DFT results

## Pd<sub>3</sub>AgAu<sub>2</sub> [Cmmm]
DFT (r2SCAN) results
average QTAIM atomic volume of Pd: 15.5 Å³
average QTAIM atomic volume of Ag: 15.2 Å³
average QTAIM atomic volume of Au: 17.4 Å³

## Fe<sub>4</sub>(PO<sub>4</sub>)<sub>3</sub> [C2/c]
r²SCAN+U results
average QTAIM atomic volume of Fe: 10.1 Å³
average QTAIM atomic volume of P: 2.7 Å³
average QTAIM atomic volume of O: 14.1 Å³

## Ba<sub>3</sub>AuO [C2/m]
r²SCAN+rVV10 results
average QTAIM atomic volume of Ba: 34.8 Å³
average QTAIM atomic volume of Au: 52.9 Å³
average QTAIM atomic volume of O: 20.0 Å³

## La6Rh3C [P21/c]
DFT (r2SCAN) results
average QTAIM atomic volume of La: 25.4 Å³
average QTAIM atomic volume of Rh: 32.4 Å³
average QTAIM atomic volume of C: 18.9 Å³

## Np(PO<sub>4</sub>)F [Pnma]
r²SCAN+U results
average QTAIM atomic volume of Np: 15.7 Å³
average QTAIM atomic volume of P: 2.8 Å³
average QTAIM atomic volume of O: 15.5 Å³
average QTAIM atomic volume of F: 14.8 Å³

## SrCuAuGe<sub>2</sub> [I-4m2]
DFT (r2SCAN) results
average QTAIM atomic volume of Sr: 18.3 Å³
average QTAIM atomic volume of Cu: 15.8 Å³
average QTAIM atomic volume of Au: 24.1 Å³
average QTAIM atomic volume of Ge: 20.8 Å³

## TlMnUS3 [Cmcm]
DFT (r2SCAN) results
average QTAIM atomic volume of Tl: 31.2 Å³
average QTAIM atomic volume of Mn: 12.9 Å³
average QTAIM atomic volume of U: 20.6 Å³
average QTAIM atomic volume of S: 29.5 Å³

## C<sub>14</sub>H<sub>20</sub>N<sub>6</sub>O<sub>8</sub>S<sub>2</sub>Zn [P-1]
r²SCAN+rVV10 results
average QTAIM atomic volume of Zn: 8.9 Å³
average QTAIM atomic volume of C: 9.0 Å³
average QTAIM atomic volume of O: 17.3 Å³
average QTAIM atomic volume of N: 14.0 Å³
average QTAIM atomic volume of H: 3.7 Å³
average QTAIM atomic volume of S: 29.2 Å³

## Fe<sub>6</sub>CN [R-3]
DFT (r2SCAN) results
average QTAIM atomic volume of Fe: 10.7 Å³
average QTAIM atomic volume of C: 8.8 Å³
average QTAIM atomic volume of N: 8.6 Å³

## Ti<sub>2</sub>CoPd [P4/mmm]
DFT (r2SCAN) results
average QTAIM atomic volume of Ti: 10.2 Å³
average QTAIM atomic volume of Co: 17.1 Å³
average QTAIM atomic volume of Pd: 20.7 Å³

## Zr5CoBi3 [P63/mcm]
DFT (r2SCAN) results
average QTAIM atomic volume of Zr: 17.0 Å³
average QTAIM atomic volume of Co: 19.2 Å³
average QTAIM atomic volume of Bi: 31.1 Å³

## Hf<sub>2</sub>ZrPd<sub>4</sub>Sb<sub>4</sub> [Pm]
DFT (r2SCAN) results
average QTAIM atomic volume of Hf: 15.3 Å³
average QTAIM atomic volume of Zr: 15.2 Å³
average QTAIM atomic volume of Pd: 19.7 Å³
average QTAIM atomic volume of Sb: 26.1 Å³

## Sc<sub>3</sub>Ni<sub>4</sub> [R-3]
DFT (r2SCAN) results
average QTAIM atomic volume of Sc: 10.5 Å³
average QTAIM atomic volume of Ni: 18.1 Å³

## Ca<sub>2</sub>Ni<sub>2</sub>Ge [C2/c]
DFT (r2SCAN) results
average QTAIM atomic volume of Ca: 14.1 Å³
average QTAIM atomic volume of Ni: 20.5 Å³
average QTAIM atomic volume of Ge: 25.0 Å³

## Li<sub>7</sub>Ge<sub>2</sub> [Cmmm]
DFT (r2SCAN) results
average QTAIM atomic volume of Li: 3.9 Å³
average QTAIM atomic volume of Ge: 53.9 Å³

## CrRhSe4 [C2/m]
r²SCAN+rVV10 results
average QTAIM atomic volume of Cr: 10.2 Å³
average QTAIM atomic volume of Rh: 15.1 Å³
average QTAIM atomic volume of Se: 23.4 Å³

## RbTlCeCl6 [P-31c]
r²SCAN+rVV10 results
average QTAIM atomic volume of Rb: 29.3 Å³
average QTAIM atomic volume of Tl: 33.0 Å³
average QTAIM atomic volume of Ce: 17.6 Å³
average QTAIM atomic volume of Cl: 35.1 Å³

## Ti2Pd4Cu3 [C2/m]
DFT (r2SCAN) results
average QTAIM atomic volume of Ti: 9.5 Å³
average QTAIM atomic volume of Pd: 17.0 Å³
average QTAIM atomic volume of Cu: 12.5 Å³

## CsTiBr4 [C2/c]
r²SCAN+U+rVV10 results
average QTAIM atomic volume of Cs: 39.3 Å³
average QTAIM atomic volume of Ti: 10.8 Å³
average QTAIM atomic volume of Br: 38.2 Å³

## MgPt<sub>3</sub>Ga<sub>3</sub> [R-3]
DFT (r2SCAN) results
average QTAIM atomic volume of Mg: 5.5 Å³
average QTAIM atomic volume of Pt: 22.5 Å³
average QTAIM atomic volume of Ga: 13.6 Å³

## Tl<sub>2</sub>ScNb<sub>6</sub>Cl<sub>18</sub> [R-3]
DFT (r2SCAN) results
average QTAIM atomic volume of Tl: 31.4 Å³
average QTAIM atomic volume of Sc: 10.0 Å³
average QTAIM atomic volume of Nb: 14.0 Å³
average QTAIM atomic volume of Cl: 26.3 Å³

## Ag<sub>2</sub>As<sub>2</sub>O<sub>7</sub> [C2/c]
DFT (r2SCAN) results
average QTAIM atomic volume of Ag: 18.0 Å³
average QTAIM atomic volume of As: 8.0 Å³
average QTAIM atomic volume of O: 15.3 Å³

## Hf<sub>3</sub>Zr<sub>3</sub>AlSb<sub>2</sub> [P-62m]
DFT (r2SCAN) results
average QTAIM atomic volume of Hf: 19.8 Å³
average QTAIM atomic volume of Zr: 17.6 Å³
average QTAIM atomic volume of Al: 21.9 Å³
average QTAIM atomic volume of Sb: 31.2 Å³

## La2YS3 [I4/mmm]
DFT (r2SCAN) results
average QTAIM atomic volume of La: 22.2 Å³
average QTAIM atomic volume of Y: 16.4 Å³
average QTAIM atomic volume of S: 27.9 Å³

## BaSrAg [Pbca]
DFT (r2SCAN) results
average QTAIM atomic volume of Ba: 41.2 Å³
average QTAIM atomic volume of Sr: 30.1 Å³
average QTAIM atomic volume of Ag: 57.2 Å³

## Y7AuSe5 [Cmcm]
r²SCAN+rVV10 results
average QTAIM atomic volume of Y: 17.7 Å³
average QTAIM atomic volume of Au: 42.6 Å³
average QTAIM atomic volume of Se: 31.1 Å³

## Cs(NH<sub>3</sub>)NH<sub>2</sub> [Pnma]
DFT (r2SCAN) results
average QTAIM atomic volume of Cs: 35.7 Å³
average QTAIM atomic volume of N: 19.3 Å³
average QTAIM atomic volume of H: 4.5 Å³

## ScZrNiPt [F-43m]
DFT (r2SCAN) results
average QTAIM atomic volume of Sc: 10.4 Å³
average QTAIM atomic volume of Zr: 13.9 Å³
average QTAIM atomic volume of Ni: 18.2 Å³
average QTAIM atomic volume of Pt: 26.3 Å³

## Sc<sub>4</sub>IrAg<sub>3</sub> [R-3m]
DFT (r2SCAN) results
average QTAIM atomic volume of Sc: 11.3 Å³
average QTAIM atomic volume of Ir: 30.6 Å³
average QTAIM atomic volume of Ag: 25.3 Å³

## Hf<sub>2</sub>Zr<sub>4</sub>C<sub>3</sub>S<sub>3</sub> [C2/c]
DFT (r2SCAN) results
average QTAIM atomic volume of Hf: 12.4 Å³
average QTAIM atomic volume of Zr: 12.7 Å³
average QTAIM atomic volume of C: 14.8 Å³
average QTAIM atomic volume of S: 21.2 Å³

## Ti<sub>3</sub>Ni<sub>4</sub>Al<sub>2</sub> [P-3m1]
DFT (r2SCAN) results
average QTAIM atomic volume of Ti: 10.2 Å³
average QTAIM atomic volume of Ni: 17.2 Å³
average QTAIM atomic volume of Al: 8.6 Å³

## ScTi3 [Pmmn]
DFT (r2SCAN) results
average QTAIM atomic volume of Sc: 12.9 Å³
average QTAIM atomic volume of Ti: 21.0 Å³